Calculated properties

## [Ru(CH3N5)(OH)(H2O)4]²⁺(aq), octahedral, doublet, ligand bound by 1 ring N, protonated at ring N; ligand, in any protonation state: 5-aminotetrazolate
B3LYP-D4/C-PCM with no outer waters results
d(Ru–N_ring): 2.026 Å
length of the Ru–O(H) bond: 1.914 Å
length of the shortest Ru–OH₂ bond: 2.095 Å
maximum Ru–O distance to coordinated water: 2.129 Å

## aqueous species Ru(C3H4N2)(H2O)5³⁺, octahedral, doublet, ligand bound by 1 ring N, protonated at ring N; ligand, in any protonation state: pyrazole
B3LYP-D4/C-PCM with no outer waters results
d(Ru–N_ring): 1.984 Å
length of the shortest Ru–OH₂ bond: 2.038 Å
maximum Ru–O distance to coordinated water: 2.098 Å

## [Ru(C6H4N3)(H2O)5]⁺(aq), octahedral, singlet, ligand bound by 1 ring N; ligand, in any protonation state: benzotriazole
B3LYP-D4/C-PCM with no outer waters results
d(Ru–N_ring): 1.976 Å
length of the shortest Ru–OH₂ bond: 2.133 Å
maximum Ru–O distance to coordinated water: 2.198 Å

## aqueous [Ru(C2H3N3)(H2O)5]³⁺, octahedral, doublet, ligand bound by 1 ring N, protonated at ring N; ligand, in any protonation state: 1,2,4-triazole
B3LYP-D4/C-PCM with no outer waters results
d(Ru–N_ring): 2.029 Å
length of the shortest Ru–OH₂ bond: 2.033 Å
maximum Ru–O distance to coordinated water: 2.119 Å

## [Ru(CH2N4)(OH)(H2O)4]²⁺(aq), octahedral, doublet, ligand bound by 1 ring N, protonated at ring N; ligand, in any protonation state: tetrazolate
B3LYP-D4/C-PCM with no outer waters results
d(Ru–N_ring): 2.015 Å
length of the Ru–O(H) bond: 1.909 Å
length of the shortest Ru–OH₂ bond: 2.061 Å
maximum Ru–O distance to coordinated water: 2.130 Å